Computed values

* Bi2Sr2Se5 in P-3m1: r²SCAN+rVV10 mean phonon frequency (Sr) 122 cm-1, mean phonon frequency (Bi) 71 cm-1, mean phonon frequency (Se) 122 cm-1
* SrGeV2O8 in C2/c: r²SCAN mean phonon frequency (Sr) 119 cm-1, mean phonon frequency (Ge) 268 cm-1, mean phonon frequency (V) 426 cm-1, mean phonon frequency (O) 456 cm-1
* Ag6RhF12 in R-3: r²SCAN mean phonon frequency 200 cm-1, Debye temperature of the mean phonon frequency 384 K, widest phonon gap 79 cm-1, zero point energy 37.2 meV/atom, isochoric specific heat at 298 K 0.438 J/(g K)
* MnY2Se4 in Fd-3m: r²SCAN+rVV10 mean phonon frequency (Y) 144 cm-1, mean phonon frequency (Mn) 152 cm-1, mean phonon frequency (Se) 137 cm-1
* marcasite lithium superoxide in Pnnm: r²SCAN mean phonon frequency 391 cm-1, Debye temperature of the mean phonon frequency 749 K, widest phonon gap 648 cm-1, zero point energy 72.6 meV/atom, isochoric specific heat at 298 K 1.46 J/(g K)
* Bi2ZnBa2 in Ibam: r²SCAN+rVV10 mean phonon frequency (Ba) 76 cm-1, mean phonon frequency (Zn) 124 cm-1, mean phonon frequency (Bi) 69 cm-1
* Nb2Ti3C4 in C2/m: r²SCAN mean phonon frequency (Ti) 298 cm-1, mean phonon frequency (Nb) 216 cm-1, mean phonon frequency (C) 592 cm-1
* Li3CrO4 in P212121: r²SCAN+U mean phonon frequency (Li) 405 cm-1, mean phonon frequency (Cr) 385 cm-1, mean phonon frequency (O) 426 cm-1
* brownmillerite-type dicalcium aluminate: r²SCAN mean phonon frequency (Ca) 238 cm-1, mean phonon frequency (Al) 440 cm-1, mean phonon frequency (O) 455 cm-1
* In2Cu2SeS3 in C2: r²SCAN mean phonon frequency 176 cm-1, Debye temperature of the mean phonon frequency 337 K, widest phonon gap 35 cm-1, zero point energy 32.7 meV/atom, isochoric specific heat at 298 K 0.348 J/(g K)
* ZnGa2O4 (zinc gallate) in Imma: r²SCAN mean phonon frequency (Zn) 197 cm-1, mean phonon frequency (Ga) 239 cm-1, mean phonon frequency (O) 469 cm-1
* (H3O)(HF)3F in P-1: r²SCAN+rVV10 mean phonon frequency (O) 479 cm-1, mean phonon frequency (H) 1578 cm-1, mean phonon frequency (F) 248 cm-1
* LiF in Fm-3m: r²SCAN mean phonon frequency (Li) 391 cm-1, mean phonon frequency (F) 281 cm-1
* GaFeDy3S7 in P63: r²SCAN mean phonon frequency (Dy) 97 cm-1, mean phonon frequency (Fe) 137 cm-1, mean phonon frequency (Ga) 191 cm-1, mean phonon frequency (S) 245 cm-1
* orthorhombic dicalcium silicide in Pnma: r²SCAN mean phonon frequency (Ca) 156 cm-1, mean phonon frequency (Si) 206 cm-1
* IrTe6Br3 in R-3c: r²SCAN+rVV10 mean phonon frequency (Ir) 142 cm-1, mean phonon frequency (Te) 121 cm-1, mean phonon frequency (Br) 82 cm-1
* Zn4Ag3F12 in Im-3: r²SCAN mean phonon frequency (Ag) 100 cm-1, mean phonon frequency (Zn) 185 cm-1, mean phonon frequency (F) 249 cm-1
* Sn5Se7 in C2/m: r²SCAN+rVV10 mean phonon frequency 112 cm-1, Debye temperature of the mean phonon frequency 215 K, widest phonon gap 0 cm-1, zero point energy 20.9 meV/atom, isochoric specific heat at 298 K 0.254 J/(g K)
* RuScCaO6 in P-31c: r²SCAN mean phonon frequency 349 cm-1, Debye temperature of the mean phonon frequency 670 K, widest phonon gap 37 cm-1, zero point energy 64.9 meV/atom, isochoric specific heat at 298 K 0.614 J/(g K)
* AlAg2BS4 in I-4: r²SCAN mean phonon frequency (Ag) 72 cm-1, mean phonon frequency (Al) 326 cm-1, mean phonon frequency (B) 555 cm-1, mean phonon frequency (S) 281 cm-1
* Al2InP3 in Cc: r²SCAN mean phonon frequency (In) 124 cm-1, mean phonon frequency (Al) 307 cm-1, mean phonon frequency (P) 301 cm-1
* BaCu2F7 in C2/c: r²SCAN mean phonon frequency (Ba) 90 cm-1, mean phonon frequency (Cu) 246 cm-1, mean phonon frequency (F) 275 cm-1
* TlRb2CsCl4 in P2/m: r²SCAN+rVV10 mean phonon frequency (Cs) 61 cm-1, mean phonon frequency (Rb) 75 cm-1, mean phonon frequency (Tl) 38 cm-1, mean phonon frequency (Cl) 112 cm-1
* ordered NbTe0.5S1.5 in Pm: r²SCAN+rVV10 mean phonon frequency (Nb) 184 cm-1, mean phonon frequency (Te) 124 cm-1, mean phonon frequency (S) 272 cm-1
* AgAlSiS4 in I-4: r²SCAN mean phonon frequency (Ag) 73 cm-1, mean phonon frequency (Al) 326 cm-1, mean phonon frequency (Si) 389 cm-1, mean phonon frequency (S) 263 cm-1
* Ge3Te2Se in P3m1: r²SCAN+rVV10 mean phonon frequency (Ge) 115 cm-1, mean phonon frequency (Te) 101 cm-1, mean phonon frequency (Se) 111 cm-1
* Fe2In2O7 in Fd-3m: r²SCAN+U mean phonon frequency 310 cm-1, Debye temperature of the mean phonon frequency 595 K, widest phonon gap 0 cm-1, zero point energy 57.6 meV/atom, isochoric specific heat at 298 K 0.490 J/(g K)
* Na2Sb2(C2O4)F6 in C2/c: r²SCAN mean phonon frequency (Na) 198 cm-1, mean phonon frequency (Sb) 154 cm-1, mean phonon frequency (C) 950 cm-1, mean phonon frequency (O) 485 cm-1, mean phonon frequency (F) 284 cm-1
* Cu(IO3)2 (copper(II) iodate) in P21: r²SCAN mean phonon frequency (Cu) 193 cm-1, mean phonon frequency (I) 194 cm-1, mean phonon frequency (O) 406 cm-1
* FeY2C4 in Ibam: r²SCAN mean phonon frequency (Y) 168 cm-1, mean phonon frequency (Fe) 281 cm-1, mean phonon frequency (C) 608 cm-1
* SrPtIn2 in Cmcm: r²SCAN mean phonon frequency (Sr) 108 cm-1, mean phonon frequency (Pt) 86 cm-1, mean phonon frequency (In) 106 cm-1
* Sb2Te2S in R-3m: r²SCAN+rVV10 mean phonon frequency (Sb) 93 cm-1, mean phonon frequency (Te) 94 cm-1, mean phonon frequency (S) 150 cm-1